DFT results

r²SCAN predicts that the (101) surface of V3Rh2 (I4/mmm) (8.6 Å film) has a calculated band gap of 0.0 eV.
PBEsol gives Ba2SrS3 (Immm) a calculated band gap of 2.1 eV.
HISS predicts that the (001) surface of Hf6Fe5Ni (Immm) (19.8 Å film) has a calculated band gap of 0.0 eV.
N12-SX predicts that a thin (100)-oriented layer of PtSiS (about 9 Å thick) has a calculated band gap of 0.6 eV.
r2SCAN+rVV10 gives the (010) surface of MgZrNi2 (Amm2) (8.4 Å film) a calculated band gap of 0.0 eV.
r²SCAN gives RaCd2P2 (I4/mmm) a calculated band gap of 0.6 eV.
PBEsol gives a thin (100)-oriented layer of SrB2C2 (about 8 Å thick ({110} on the underlying tetragonal axes)) a calculated band gap of 0.7 eV.
PBEsol gives the (11-20) surface of Ti6GaN (R-3) (11.5 Å film) a calculated band gap of 0.0 eV.
HSE06 predicts that a thin (101)-oriented layer of NiCuIn4 (about 7 Å thick ({111} on the underlying cubic axes), with Au for the outermost In) has a calculated band gap of 0.0 eV.
N12 predicts that MnCu3Te4 (P-43m) has a calculated band gap of 0.0 eV.
HSE06 predicts that the (100) surface of Pd7SnGe2 (I4/mmm) (4.0 Å film) has a calculated band gap of 0.0 eV.
r²SCAN gives the (10-10) surface of WCo5 (P-62m) (15.1 Å film) a calculated band gap of 0.0 eV.
MS-B86bl gives CaMg2Cu2 (C2/m) a calculated band gap of 0.0 eV.
HSE03 gives the (110) surface of CsCl-type ScCo (10.9 Å film) a calculated band gap of 0.0 eV. When bulk ScCo (CsCl type, Pm-3m) is measured, the band gap is 0 eV (a metal, no gap).
GW (G₀W₀@PBE) predicts that AlGaP2Te4Se4 (P1) has a calculated band gap of 1.6 eV.
r²SCAN predicts that Pb3Sn2S5 (C2/m) has a calculated band gap of 0.2 eV.